At the r2SCAN level, Ba₂NiN₂ (I4/mmm) shows a gravimetric heat capacity at constant volume (298 K) of 0.302 kJ/(kg K).